According to EV93, a (110) slab of CuSr2 (≈8-Å-thick layer) has a WF of 2.25 eV.

At the HSE06 level, a (11-20)-oriented surface of Pt2Fe [#194] (slab thickness = 8.6 Å) shows a WF of 5.06 eV.

According to HSE06, a (0001) slab of MoV4 (thickness ≈ 9 Å, indexed as {111} in the underlying cubic cell, Nb substituted for the outermost V) has a WF of 3.16 eV.

At the r2SCAN level, a (10-11)-oriented surface of Co6NbTa6 [#166] (slab thickness = 12.6 Å) shows a WF of 4.28 eV.

At the PBEsol level, a (100)-oriented surface of Mo4W2Nb [#107] (slab thickness = 6.3 Å) (remark: doubtful: the cells may differ in a second way, such as a distortion that only some of them made, so their differences needn't come from the stated change) shows a WF of 4.07 eV.

According to HSE12s, a (100)-oriented surface of GaPtBa [#129] (slab thickness = 11.6 Å) has a WF of 2.76 eV.

According to vdW-DF, a (0001)-oriented surface of SnPd2Ti2 [#166] (slab thickness = 9.5 Å) (remark: doubtful) has a WF of 3.26 eV.

At the vdW-DF3-opt2 level, the (10-10) surface of NaIrS2 [P-3m1] (9.4 Å film) shows a WF of 4.70 eV.

At the OFR2 level, a (110)-oriented surface of Zn4Pt5W [#123] (slab thickness = 7.9 Å) shows a WF of 4.76 eV.

At the PBEsol level, the (100) surface of NiS2 [Pnnm] (18.1 Å film) shows a WF of 5.15 eV.

At the r2SCAN level, a (001)-oriented surface of ZnRh2 [#139] (slab thickness = 21.9 Å) shows a WF of 5.11 eV.

At the HSE06 level, the (110) surface of IrRhIn2 [Fm-3m] (6.8 Å film) shows a WF of 4.69 eV.

According to r2SCAN, the (110) surface of NbW [Amm2] (8.3 Å film) has a WF of 3.88 eV.

At the LDA level, an ultrathin sheet of ordered HfS0.5Te1.5 [#12] (layer count 3) shows a WF of 5.04 eV.

According to HSE06, a Sb dopant on a Te site in a sheet of ZrHfS2Te2 (dopant: Sb, 8.33%) (remark: doubtful) has a WF of 5.06 eV.

According to PBEsol, a (11-20)-oriented surface of In3Ag [#187] (slab thickness = 9.7 Å) (remark: doubtful: the cells may differ in a second way, such as a distortion that only some of them made, so their differences needn't come from the stated change) has a WF of 3.95 eV.